Calculated properties

| Crystal | Space group | System | Method | Remark | Result |
|---|---|---|---|---|---|
| K2NaIrH6 | Fm-3m | Cd substituting for Ir, 1 in 4 | PBEsol | - | net spin magnetization integrated over the cell 1 μ_B; maximum site-projected spin moment 0.095 μ_B |
| ordered Cs<sub>0.5</sub>K<sub>0.5</sub>CdSb | P-3m1 | - | HSE06 | - | calculated largest eigenvalue gap in the neighborhood of the Fermi level 0.742 eV; calculated HOMO-LUMO energy gap ΔE<sub>HL</sub> 0.742 eV |
| Rh2O3(II)-type Fe2O3 | Pbcn | C substituting for O (site 1 of 2), 1 in 24 | PBEsol | doubtful | substitutional energy 4.17 eV |
| Sc<sub>8</sub>InS<sub>4</sub> (scandium indium sulfide) | I4/m | neutral missing Sc atom (VSc) (site 1 of 2), 26-atom cell | PBEsol | - | near-Fermi-level density of states (DOS, window half-width ≈ 0.4 eV) 0.745 states/eV per atom |
| Be<sub>3</sub>CdZn<sub>3</sub>S<sub>7</sub> (beryllium cadmium zinc sulfide) | R3m | neutral antisite Zn on the Be sublattice (ZnBe) (site 1 of 3), 42-atom cell | r²SCAN | - | average outward breathing displacement of the defect's nearest neighbours 0.159 Å; largest displacement of a host atom 0.167 Å |
| LaYO3 | R-3 | - | HSE06 | - | V/N 15.9 Å^3/atom |
| Y-Rh-Au-Ag compound YRhAuAg | Pmmm | neutral antisite Ag on the Rh sublattice (AgRh), 32-atom cell | r²SCAN | - | average outward breathing displacement of the defect's nearest neighbours 0.035 Å; largest displacement of a host atom 0.118 Å |
| fluorite-type BaF<sub>2</sub> | - | neutral interstitial H (H<sub>i</sub>), 24-atom cell, Ba-rich | r²SCAN+D4 | - | E<sub>f</sub> 2.20 eV |
| ordered ZnS<sub>0.25</sub>Se<sub>0.75</sub> | Cm | neutral missing S atom (VS), 32-atom cell | HSE06 | - | calculated largest eigenvalue gap in the neighborhood of the Fermi level 2.516 eV; calculated HOMO-LUMO energy gap ΔE<sub>HL</sub> 2.516 eV |
| FeSi (iron silicide) | Pm-3m | vanadium atom occupying a Si lattice site, 1 in 16 | optB88-vdW | doubtful: the average over energy may be far from the value at the Fermi level itself, and can even change the other way | near-Fermi-level density of states (DOS, window half-width ≈ 0.4 eV) 0.674 states/eV per atom |
| AgInSe2 | R-3m | (11-20) surface, 9.9 Å film | r²SCAN | - | vacuum work function 4.88 eV |
| hexagonal WC | P-6m2 | V substituting for W, 1 in 18 | LDA | doubtful: it includes the strain energy of another functional's geometry | substitutional energy 0.23 eV |
| YAgSeTe | Cmm2 | neutral antisite Ag on the Y sublattice (AgY) (next to 4 Se and 2 Te), 32-atom cell | r²SCAN | - | average outward breathing displacement of the defect's nearest neighbours -0.012 Å; largest displacement of a host atom 0.139 Å |
| 15R-SiC | R3m | Li substituting for Si (site 3 of 5), 1 in 35 | PBEsol | - | substitutional energy 5.79 eV |
| Ba<sub>4</sub>CuAgO<sub>8</sub> (barium copper silver oxide) | Cmmm | - | MACE-MPA-0 (machine-learned potential) | - | polycrystalline shear wave velocity 2.493 km/s; Θ<sub>D</sub> (elastic) 327.9 K |
| ZrSnSe4 | P21/m | sheet, 2 layers | TASK | - | directional harmonic mean hole mass ⟨1/m<sub>h</sub>*⟩⁻¹ 0.333 m0 |
| Pd<sub>3</sub>V<sub>2</sub>S<sub>8</sub> (palladium vanadium sulfide) | P-3m1 | 2D sheet, 2 layers | GW (G₀W₀@r²SCAN) | - | calculated electronic band gap 2.89 eV |
| Co-Pt-Cu compound Co<sub>3</sub>PtCu<sub>4</sub> | P2/m | neutral antisite Cu on the Pt sublattice (CuPt), 32-atom cell | PBEsol | - | near-Fermi-level density of states (DOS, window half-width ≈ 0.4 eV) 0.944 states/eV per atom; DOS spin polarization near E<sub>F</sub> -59.97 %; net spin magnetization integrated over the cell 19.43 μ_B; maximum site-projected spin moment 1.738 μ_B |
| Ca-Ir-Zn-Ga compound Ca<sub>2</sub>Ir<sub>4</sub>ZnGa<sub>3</sub> | P-4m2 | neutral antisite Ga on the Ir sublattice (GaIr) (site 3 of 3), 30-atom cell | PBEsol | - | average outward breathing displacement of the defect's nearest neighbours 0.051 Å; largest displacement of a host atom 0.120 Å |
| Bi<sub>5</sub>SbS<sub>2</sub>Te<sub>7</sub> | Cm | - | MACE-MPA-0+D3(BJ) (machine-learned potential) | without LO-TO splitting | top zone-centre optical mode 219 cm-1 |
| NiPS | Pca21 | (010) surface, 11.0 Å film | BEEF-vdW | - | vacuum work function 5.33 eV |
| Y<sub>2</sub>Ta<sub>2</sub>C<sub>3</sub> (yttrium tantalum carbide) | P-1 | neutral antisite Y on the Ta sublattice (YTa), 35-atom cell, from the pure elements | PBEsol | - | E<sub>f</sub> 1.24 eV |
| Fr<sub>2</sub>PdSe<sub>2</sub> (francium palladium selenide) | Immm | Cl atom occupying a Se lattice site (ClSe), 1 in 14 | MN15 | - | calculated largest eigenvalue gap in the neighborhood of the Fermi level 2.700 eV; calculated HOMO-LUMO energy gap ΔE<sub>HL</sub> 2.700 eV; net spin magnetization integrated over the cell 1 μ_B; maximum site-projected spin moment 0.479 μ_B |
| AgNCO | P2<sub>1</sub>/m | - | GW (G₀W₀@PBEsol) | - | calculated largest eigenvalue gap in the neighborhood of the Fermi level 3.594 eV; calculated HOMO-LUMO energy gap ΔE<sub>HL</sub> 3.594 eV |
| Hf4Ir3Cu | Pmm2 | Mn substituting for Cu, 1 in 4 | r²SCAN+rVV10 | - | near-Fermi-level density of states (DOS, window half-width ≈ 0.4 eV) 0.623 states/eV per atom |
| TaRuCo2 | I4/mmm | neutral Ru vacancy, 32-atom cell | HISS | - | near-Fermi-level density of states (DOS, window half-width ≈ 0.4 eV) 0.596 states/eV per atom |
| stannite Cu<sub>2</sub>CdSiTe<sub>4</sub> | I-42m | Rh atom occupying a Cu lattice site (RhCu), 1 in 8 | PBEsol | doubtful: the moment doesn't fit the electron count, so bands are partly filled on this k-mesh | net spin magnetization integrated over the cell 0.593 μ_B; maximum site-projected spin moment 0.235 μ_B |
| Ta<sub>3</sub>Nb<sub>2</sub>CN<sub>4</sub> | P3m1 | neutral missing N atom (VN) (site 4 of 4), 40-atom cell | r²SCAN | - | near-Fermi-level density of states (DOS, window half-width ≈ 0.4 eV) 0.250 states/eV per atom |
| Nb<sub>3</sub>V<sub>2</sub>CN<sub>4</sub> | P3m1 | neutral antisite Nb on the vanadium sublattice (Nb<sub>V</sub>) (next to 3 C and 3 N), 40-atom cell, from the pure elements | r²SCAN | - | E<sub>f</sub> -0.05 eV |
| MgCrO<sub>4</sub> (magnesium chromium oxide) | C2/m | neutral missing Mg atom (VMg) (site 2 of 2), 24-atom cell | HSE06 | - | average outward breathing displacement of the defect's nearest neighbours 0.067 Å; largest displacement of a host atom 0.290 Å |
| VSi2 | P3212 | Pb substituting for V, 1 in 9 | r²SCAN | - | a 4.587 Å; c-axis length 6.509 Å; mean distance between the dopant and its 10 nearest neighbours 2.785 Å; lattice volume change on a per-atom basis 5.993 % |
| LaRuIrP2 | P4/nmm | - | PBEsol | - | E<sub>form</sub> -1.11 eV atom⁻¹ |